First-principles data

formula; case; method; remark; binding energy (positive if bound) relative to interstitial H 5.4 Å into the amorphous HfO2 (Fermi level at the VBM of monolayer MoS2) [eV]; binding energy (positive if bound) relative to interstitial H 5.4 Å into the amorphous HfO2 (Fermi level at mid-gap of monolayer MoS2) [eV]; binding energy (positive if bound) relative to interstitial H 5.4 Å into the amorphous HfO2 (Fermi level at the CBM of monolayer MoS2) [eV]
O vacancy plus H close to the interface between amorphous HfO2 and a MoS2 monolayer; 1.1 Å into the amorphous HfO2 from interface 1; HSE06+D3(BJ); "one site in one model; the defect moves or rebonds away from this site; a lower structure may be missing; the passivant doesn't stay bonded at the defect; includes a wider rearrangement of the stack; not checked against measurements"; -0.30; -0.30; -0.30